Simulation summary

Crystal, Symmetry, System, Functional, Remark, M_tot per cell [Bohr magnetons], Maximum local spin moment [Bohr magnetons]
wurtzite ZnSe, P63mc, "Pd substituting for Zn, 1 in 18", HSE06, -, 2, 0.892
GdOCl, P4/nmm, "Br substituting for Cl, 1 in 8", r2SCAN, -, 56, 6.923
MgZrSi2O7, C2, "neutral point defect V_Si, periodic cell with 33 atoms", LDA+U, -, 4, 0.808
H2FePO5, C2/c, "point defect N_O (next to 2 H), 5% N substitution", TASK, not the ground state, 19, 4.306
In5Al3P7As, R3m, "neutral In vacancy (site 2 of 5), 64-atom cell", Hartree-Fock, "doubtful: the moment doesn't fit the electron count, so bands are partly filled on this k-mesh", 2, 0.582
Sc3AlO6, R-3, "point defect P_O (site 2 of 2), 1 out of 24", PBEsol, -, 1, 0.408
Cs2SrMnBr6, P-3m1, "neutral point defect Mn_i, periodic cell with 30 atoms", PBEsol, -, 18, 4.419
Ti4AlN3, P63/mmc, "point defect Ta_Al, 25% Ta substitution", LDA, doubtful, 0.001, 0.000
InGa3TeSe3, P3m1, "Sb substituting for Se (site 2 of 3), 1 in 12", DSH, doubtful, 0.500, 0.184
Rb2SrCaAs2, P-4m2, "neutral Sr vacancy, 24-atom cell", LDA, -, 1.977, 0.160
chalcopyrite CuGaSe2, -, "point defect Rh_Cu, 1 out of 8", r2SCAN+rVV10, -, 2, 1.158
Nb2O5, C2/m, "point defect Cr_Nb, 1 out of 8", PBEsol, -, 1, 0.719